GaAs (gallium monoarsenide) (F-43m), triaxial tension, σ1 = σ2 = σ3 by r2SCAN meta-GGA -> three times the bulk modulus (3B) 216 GPa